DFT results

Q: What does r²SCAN with HSE06 band edges + a polaron self-interaction correction give for a Bi<sub>Zn</sub> center in cubic ordered Mg<sub>0.125</sub>Zn<sub>0.875</sub>Se (F-43m) (chemically ordered alloy, 4b position with a first shell of 4 Se at a mean radius of 2.47 Å, growth most favourable to this defect, μ − μ<sub>element</sub> = 0 eV for Bi and -0.99 eV for Zn) (remark: not checked against measurements)?
A: The charge-state 0 formation energy (E<sub>F</sub> at the VB maximum) is 1.85 eV.

Task: estimate the r²SCAN with HSE06 band edges result for Si on Mg's site in MgZnO2 (Pmc21) (an ordered alloy, in the growth that favours it most, with chemical potentials relative to the elements of -3.1 eV for Si and -2.66 eV for Mg) (remark: the host itself is unstable; the chemical potentials are unsure; not checked against measurements).
Answer: charge-state +2 formation energy (E<sub>F</sub> at the VB maximum) -5.04 eV and formation energy for E<sub>F</sub> in the middle of the band gap -1.18 eV

Q: What does r²SCAN with HSE06 band edges give for a Ru<sub>Zn</sub> center in ZnO (under the most favourable growth conditions for the dopant, Δμ_Ru = 0 eV and Δμ_Zn = -1.49 eV relative to the elemental phases) (remark: not checked against measurements)?
A: The charge-state +2 formation energy (E<sub>F</sub> at the VB maximum) is -1.10 eV, the charge-state +1 formation energy (E<sub>F</sub> at the VB maximum) is 0.74 eV and the formation energy for E<sub>F</sub> in the middle of the band gap is 1.45 eV.

Task: estimate the r²SCAN with HSE06 band edges + a hydrogenic model with r²SCAN's band mass result for a S<sub>Sb</sub> center in cubic ordered AlSb<sub>0.125</sub>As<sub>0.875</sub> (F-43m) (chemically ordered alloy, growth conditions giving the lowest formation energy, Δμ(S) = -2.07 eV, Δμ(Sb) = -0.54 eV with respect to elemental S and Sb) (remark: not checked against measurements).
Answer: charge-state 0 formation energy (E<sub>F</sub> at the VB maximum) 0.59 eV

Q: What does HSE06 hybrid DFT give for a W<sub>Hf</sub> center in monoclinic HfO<sub>2</sub> (μ<sub>i</sub> = μ<sub>i</sub>(pure element) for every species) (remark: a hybrid suits this metal reservoir poorly; not checked against measurements)?
A: The charge-state -3 formation energy (E<sub>F</sub> at the VB maximum) is 22.25 eV and the charge-state -4 formation energy (E<sub>F</sub> at the VB maximum) is 27.91 eV.

Task: estimate the r²SCAN with HSE06 band edges result for Mn on Al's site in MgAl2O4 spinel (Fd-3m) (in the growth that favours it most, with chemical potentials relative to the elements of -1.78 eV for Mn and -4.75 eV for Al) (remark: not checked against measurements).
Answer: charge-state +1 formation energy (E<sub>F</sub> at the VB maximum) -3.02 eV, charge-state 0 formation energy (E<sub>F</sub> at the VB maximum) 0.36 eV, charge-state -1 formation energy (E<sub>F</sub> at the VB maximum) 4.83 eV and formation energy for E<sub>F</sub> in the middle of the band gap 0.36 eV

Task: estimate the r²SCAN with HSE06 band edges result for a Mn<sub>Sr</sub> center in cubic perovskite TiSrO<sub>3</sub> (under the most favourable growth conditions for the dopant, Δμ_Mn = 0 eV and Δμ_Sr = -2.94 eV relative to the elemental phases) (remark: not checked against measurements).
Answer: charge-state +2 formation energy (E<sub>F</sub> at the VB maximum) -2.45 eV, charge-state +1 formation energy (E<sub>F</sub> at the VB maximum) -1.03 eV, charge-state 0 formation energy (E<sub>F</sub> at the VB maximum) 1.10 eV and formation energy for E<sub>F</sub> in the middle of the band gap 0.63 eV

Task: estimate the r²SCAN+rVV10 with HSE06 band edges result for a F<sub>i</sub> center in tetragonal ordered AlSb<sub>0.5</sub>As<sub>0.5</sub> (P-4m2) (alloy with ordered site occupancies, growth conditions best suited to forming the defect, μ_F − μ_F(elemental) = -5.06 eV) (remark: a lower state may be missing; not checked against measurements).
Answer: charge-state +1 formation energy (E<sub>F</sub> at the VB maximum) 1.90 eV, charge-state -1 formation energy (E<sub>F</sub> at the VB maximum) 2.33 eV and formation energy for E<sub>F</sub> in the middle of the band gap 1.67 eV

Q: What does r²SCAN with HSE06 band edges give for a Fe<sub>In</sub> center in cubic ordered In<sub>0.25</sub>Al<sub>0.75</sub>As (P-43m) (chemically ordered alloy, growth conditions giving the lowest formation energy, Δμ(Fe) = 0 eV, Δμ(In) = -0.56 eV with respect to elemental Fe and In) (remark: the defect may not keep this charge in a larger cell; not checked against measurements)?
A: The charge-state +2 formation energy (E<sub>F</sub> at the VB maximum) is 1.70 eV.

Task: estimate the r²SCAN+rVV10 with HSE06 band edges result for Ni on Mg's site in MgZnSe2 (P-4m2) (an ordered alloy, in the growth that favours it most, with chemical potentials relative to the elements of 0 eV for Ni and -2.2 eV for Mg) (remark: not checked against measurements).
Answer: charge-state +1 formation energy (E<sub>F</sub> at the VB maximum) 0.00 eV, charge-state 0 formation energy (E<sub>F</sub> at the VB maximum) 0.54 eV, charge-state -1 formation energy (E<sub>F</sub> at the VB maximum) 2.82 eV, charge-state -2 formation energy (E<sub>F</sub> at the VB maximum) 6.57 eV and formation energy for E<sub>F</sub> in the middle of the band gap 0.54 eV

Task: estimate the r²SCAN+rVV10 with HSE06 band edges result for a Ta<sub>i</sub> center in monoclinic BiSbTe<sub>3</sub> (P2/m) (alloy with ordered site occupancies, growth conditions best suited to forming the defect, μ_Ta − μ_Ta(elemental) = -0.84 eV) (remark: an unsure finite-size correction; a lower state may be missing; not checked against measurements).
Answer: charge-state +5 formation energy (E<sub>F</sub> at the VB maximum) 1.22 eV, charge-state +4 formation energy (E<sub>F</sub> at the VB maximum) 1.41 eV, charge-state +3 formation energy (E<sub>F</sub> at the VB maximum) 1.53 eV, charge-state +2 formation energy (E<sub>F</sub> at the VB maximum) 1.89 eV, charge-state +1 formation energy (E<sub>F</sub> at the VB maximum) 2.29 eV and formation energy for E<sub>F</sub> in the middle of the band gap 2.44 eV

Q: What does r²SCAN with HSE06 band edges give for a Pt<sub>Al</sub> center in zinc-blende AlP (under the most favourable growth conditions for the dopant, Δμ_Pt = -1.29 eV and Δμ_Al = -0.95 eV relative to the elemental phases) (remark: the defect may not keep this charge in a larger cell; an unsure finite-size correction; not checked against measurements)?
A: The charge-state +3 formation energy (E<sub>F</sub> at the VB maximum) is 2.38 eV.

Task: estimate the r²SCAN+rVV10 with HSE06 band edges + a hydrogenic model with r²SCAN's band mass result for Te on P's site in In4AsP3 (P-43m) (an ordered alloy, in the growth that favours it most, with chemical potentials relative to the elements of -0.88 eV for Te and -0.7 eV for P) (remark: not checked against measurements).
Answer: charge-state 0 formation energy (E<sub>F</sub> at the VB maximum) 0.55 eV

Task: estimate the r²SCAN with HSE06 band edges result for Au on Ga's site in luzonite Ga3AlAs4 (P-43m) (an ordered alloy, in the growth that favours it most, with chemical potentials relative to the elements of 0 eV for Au and -0.83 eV for Ga) (remark: not converged with the cell's size; a lower state may be missing; not checked against measurements).
Answer: charge-state 0 formation energy (E<sub>F</sub> at the VB maximum) 1.81 eV

Task: estimate the r²SCAN with HSE06 band edges result for a Nb<sub>In</sub> center in cubic ordered In<sub>0.25</sub>Al<sub>0.75</sub>P (P-43m) (chemically ordered alloy, growth conditions giving the lowest formation energy, Δμ(Nb) = -1.45 eV, Δμ(In) = 0 eV with respect to elemental Nb and In) (remark: not checked against measurements).
Answer: charge-state +2 formation energy (E<sub>F</sub> at the VB maximum) 1.23 eV, charge-state +1 formation energy (E<sub>F</sub> at the VB maximum) 1.70 eV, charge-state 0 formation energy (E<sub>F</sub> at the VB maximum) 2.72 eV, charge-state -1 formation energy (E<sub>F</sub> at the VB maximum) 5.18 eV, charge-state -2 formation energy (E<sub>F</sub> at the VB maximum) 8.12 eV and formation energy for E<sub>F</sub> in the middle of the band gap 2.72 eV

Task: estimate the r²SCAN with HSE06 band edges result for interstitial As in GaAl3P4 (P-43m) (an ordered alloy, in the growth that favours it most, with chemical potentials relative to the elements of 0 eV for As) (remark: a lower state may be missing; the defect may not keep this charge in a larger cell; an unsure finite-size correction; not checked against measurements).
Answer: charge-state +5 formation energy (E<sub>F</sub> at the VB maximum) 2.61 eV

Task: estimate the r²SCAN+rVV10 with HSE06 band edges result for Cr on Sb's site in stibnite Sb2S3 (Pnma) (on the 4c site with 5 S neighbours at a mean 2.70 Å, in the growth that favours it most, with chemical potentials relative to the elements of -1.99 eV for Cr and 0 eV for Sb) (remark: a lower state may be missing; not checked against measurements).
Answer: charge-state -2 formation energy (E<sub>F</sub> at the VB maximum) 4.25 eV

Task: estimate the r²SCAN with HSE06 band edges result for Zr on Ga's site in Ga3AlP4 (P-43m) (an ordered alloy, in the growth that favours it most, with chemical potentials relative to the elements of -2.08 eV for Zr and 0 eV for Ga) (remark: not checked against measurements).
Answer: charge-state +1 formation energy (E<sub>F</sub> at the VB maximum) 1.48 eV, charge-state 0 formation energy (E<sub>F</sub> at the VB maximum) 2.90 eV, charge-state -1 formation energy (E<sub>F</sub> at the VB maximum) 5.05 eV and formation energy for E<sub>F</sub> in the middle of the band gap 2.62 eV

Q: What does r²SCAN with HSE06 band edges give for Mo on Zn's site in zinc-blende ZnSe (F-43m) (in the growth that favours it most, with chemical potentials relative to the elements of 0 eV for Mo and -0.58 eV for Zn) (remark: an unsure finite-size correction; not checked against measurements)?
A: The charge-state +3 formation energy (E<sub>F</sub> at the VB maximum) is 0.83 eV.

Q: What does r²SCAN with HSE06 band edges give for a Ca<sub>Al</sub> center in rhombohedral perovskite AlLaO<sub>3</sub> (under the most favourable growth conditions for the dopant, Δμ_Ca = -5.31 eV and Δμ_Al = -7.22 eV relative to the elemental phases) (remark: not checked against measurements)?
A: The charge-state +1 formation energy (E<sub>F</sub> at the VB maximum) is 4.42 eV, the charge-state -1 formation energy (E<sub>F</sub> at the VB maximum) is 4.58 eV and the formation energy for E<sub>F</sub> in the middle of the band gap is 1.93 eV.

Q: What does r²SCAN with HSE06 band edges give for Er on Hf's site in HfZrO4 (Cmmm) (in the growth that favours it most, with chemical potentials relative to the elements of -8.1 eV for Er and -9.21 eV for Hf) (remark: the host itself is unstable; the chemical potentials are unsure; the guest's 4f shell is frozen; not checked against measurements)?
A: The charge-state +1 formation energy (E<sub>F</sub> at the VB maximum) is 2.00 eV.

Q: What does r²SCAN with HSE06 band edges + a hydrogenic model with r²SCAN's band mass give for Te on P's site in zinc-blende GaP (F-43m) (in the growth that favours it most, with chemical potentials relative to the elements of -0.89 eV for Te and -1.05 eV for P) (remark: not checked against measurements)?
A: The charge-state 0 formation energy (E<sub>F</sub> at the VB maximum) is 1.95 eV.

Q: What does r²SCAN with HSE06 band edges give for a Mo<sub>Si</sub> center in orthorhombic Si<sub>2</sub>CN<sub>4</sub> (Aea2) (μ_Mo − μ_Mo(elemental) = -1.71 eV, μ_Si − μ_Si(elemental) = -2.98 eV) (remark: the host itself is unstable; the chemical potentials are unsure; not checked against measurements)?
A: The charge-state +2 formation energy (E<sub>F</sub> at the VB maximum) is -0.37 eV, the charge-state +1 formation energy (E<sub>F</sub> at the VB maximum) is 0.63 eV, the charge-state 0 formation energy (E<sub>F</sub> at the VB maximum) is 2.83 eV, the charge-state -1 formation energy (E<sub>F</sub> at the VB maximum) is 6.67 eV, the charge-state -2 formation energy (E<sub>F</sub> at the VB maximum) is 11.54 eV and the formation energy for E<sub>F</sub> in the middle of the band gap is 2.83 eV.

Task: estimate the r²SCAN with HSE06 band edges result for a Li<sub>Ge</sub> center in quartz-type GeO<sub>2</sub> (under the most favourable growth conditions for the dopant, Δμ_Li = -3.34 eV and Δμ_Ge = -3.08 eV relative to the elemental phases) (remark: not converged with the cell's size; not checked against measurements).
Answer: charge-state +3 formation energy (E<sub>F</sub> at the VB maximum) 0.60 eV

Task: estimate the r²SCAN+rVV10 with HSE06 band edges + a hydrogenic model with r²SCAN's band mass result for a Br<sub>Se</sub> center in rhombohedral Bi<sub>2</sub>Se<sub>3</sub> (R-3m) (Wyckoff position 6c, coordinated by 3 Bi at an average distance of 2.85 Å, most favourable growth conditions, Δμ_Br = -1.17 eV and Δμ_Se = -0.73 eV relative to the elemental phases) (remark: not checked against measurements).
Answer: charge-state 0 formation energy (E<sub>F</sub> at the VB maximum) 0.33 eV

Q: What does r²SCAN with HSE06 band edges + a polaron self-interaction correction give for K on Zn's site in inverse spinel Zn2SnO4 (P4122) (on the 4c site with 4 O neighbours at a mean 1.99 Å, in the growth that favours it most, with chemical potentials relative to the elements of -2.36 eV for K and -2.18 eV for Zn) (remark: not converged with the cell's size; not checked against measurements)?
A: The charge-state 0 formation energy (E<sub>F</sub> at the VB maximum) is 3.14 eV.

Task: estimate the r²SCAN+rVV10 with HSE06 band edges result for a Pt<sub>i</sub> center in wurtzite CdS (P6<sub>3</sub>mc) (optimal growth conditions for doping, Pt at -0.14 eV on a chemical-potential scale where the pure element is 0) (remark: a lower state may be missing; an unsure finite-size correction; not checked against measurements).
Answer: charge-state +4 formation energy (E<sub>F</sub> at the VB maximum) 1.14 eV and charge-state +3 formation energy (E<sub>F</sub> at the VB maximum) 0.88 eV

Q: What does HSE06 hybrid DFT give for N on O's site in rhombohedral BaTiO3 (R3m) (with the pure elements as reservoirs) (remark: an unsure finite-size correction; not checked against measurements)?
A: The charge-state +5 formation energy (E<sub>F</sub> at the VB maximum) is -2.08 eV.

Q: What does r²SCAN+rVV10 with HSE06 band edges give for interstitial Mo in Ge4SeS3 (P-1) (an ordered alloy, in the growth that favours it most, with chemical potentials relative to the elements of -1.78 eV for Mo) (remark: a lower state may be missing; an unsure finite-size correction; not checked against measurements)?
A: The charge-state +4 formation energy (E<sub>F</sub> at the VB maximum) is 2.11 eV.

Q: What does r²SCAN+rVV10 with HSE06 band edges give for Cu on Al's site in Al4Sb3As (P-43m) (an ordered alloy, in the growth that favours it most, with chemical potentials relative to the elements of -0.11 eV for Cu and -0.48 eV for Al) (remark: not converged with the cell's size; not checked against measurements)?
A: The charge-state +1 formation energy (E<sub>F</sub> at the VB maximum) is 1.78 eV.

Q: What does r²SCAN+rVV10 with HSE06 band edges give for a Pd<sub>i</sub> center in ZnTe (optimal growth conditions for doping, Pd at -0.44 eV on a chemical-potential scale where the pure element is 0) (remark: a lower state may be missing; not checked against measurements)?
A: The charge-state +1 formation energy (E<sub>F</sub> at the VB maximum) is 1.09 eV, the charge-state 0 formation energy (E<sub>F</sub> at the VB maximum) is 1.28 eV and the formation energy for E<sub>F</sub> in the middle of the band gap is 1.28 eV.

Task: estimate the r²SCAN with HSE06 band edges result for a Se<sub>O</sub> center in alpha-NbO<sub>2</sub> (I4<sub>1</sub>/a) (occupying the 16f lattice site, whose first shell has 3 niobium atoms at 2.04 Å on average, under growth best suited to forming it, with element-referenced chemical potentials of -0.86 eV (selenium) and -3.52 eV (oxygen)) (remark: a lower state may be missing; not converged with the cell's size; not checked against measurements).
Answer: charge-state 0 formation energy (E<sub>F</sub> at the VB maximum) 3.02 eV